The etch step (*Si)SiBr3 + Br(g) → *Si• + SiBr4(g) (Br• breaking the last Si-Si back bond) on Si(111) capped by a monolayer of H, one on each topmost Si (simulation cell with a 1.15 nm² cross-section parallel to the surface) was studied in r2SCAN+rVV10 (remark: not checked against measurements; without the halogen atom's spin-orbit coupling), where its adsorption energy of the reactant in the initial state, negative when bound equals -0.35 eV and its energy of reaction between the separated reactants and the separated products equals -0.95 eV.

Within RPBE//r2SCAN+rVV10, the etch step (*O)3Si(OH) + HF(g) → (*O)3SiF + H2O(g) (HF replacing OH) on amorphous SiO2 with 2.1 OSiMe3 and 2.1 OH per nm² (at the Si that starts bonded to O at 1.60, O at 1.61, O at 1.62 and O at 1.65 Å, whose 1.62 Å bond breaks, 1.45 nm² cell) (remark: not checked against measurements; one patch of a glass that a learned potential made; one site of one small amorphous model) is found to have an energy of adsorption before reaction (negative = favourable) of -0.16 eV, a net energy change from isolated reactants to isolated products of -0.23 eV, a reaction energy from separated reactants to adsorbed products of -0.40 eV and an E_des of the gaseous product of 0.17 eV.